When a shorted capacitor of wurtzite Al0.67Sc0.33N (0001) on Pt(111) and under Zr-ended ZrN(111) (8 cation planes thick, ordered alloy with zigzag chains of the rarer cation, fcc Pt and rock-salt ZrN strained to fit the film, abrupt single-domain model) is calculated with LDA on r2SCAN+rVV10 geometries (remark: not checked against measurements; a band edge may be pinned at the Fermi level; such voltages were far off in lab checks, mostly with the wrong sign), the Vbi at D = 0 (top electron barrier minus bottom) is -1.14 V. When a shorted capacitor of polar (Pca21) Hf0.5Zr0.5O2 (001) on Ti-ended TiN(111) and under Ta-ended TaN(111) (8 cation planes thick, ordered alloy, rock-salt TiN and rock-salt TaN strained to fit the film, abrupt single-domain model, polarization counted from cubic fluorite) is calculated with TASK on r2SCAN+rVV10 geometries (remark: not checked against measurements; an electrode reconstructed; such voltages were far off in lab checks, mostly with the wrong sign), the Vbi at D = 0 (top electron barrier minus bottom) is 0.84 V. We ran RPBE on r2SCAN+rVV10 geometries on a shorted capacitor of polar (Pca21) Hf0.5Zr0.5O2 (001) between Ta-ended TaN(111) electrodes (8 cation planes thick, ordered alloy, rock-salt TaN strained to fit the film, abrupt single-domain model, polarization counted from cubic fluorite, with 1 O added for each outermost cation at its top interface) (remark: not checked against measurements; an electrode reconstructed; such voltages were far off in lab checks, mostly with the wrong sign) and found that its Vbi at D = 0 (top electron barrier minus bottom) is -0.53 V. We ran PBEsol on r2SCAN+rVV10 geometries on a shorted metal-ferroelectric-metal structure of Pca2_1 Hf0.5Zr0.5O2(001) with Ti-terminated TiN(111) as top and bottom electrodes (8 cation planes thick, ordered alloy, rock-salt TiN strained to fit the film, abrupt single-domain model, polarization counted from cubic fluorite, with 1/2 O added and 1/2 H added for each outermost cation at its top interface) (remark: not checked against measurements; such voltages were far off in lab checks, mostly with the wrong sign) and found that its Vbi at D = 0 (top electron barrier minus bottom) is 0.25 V.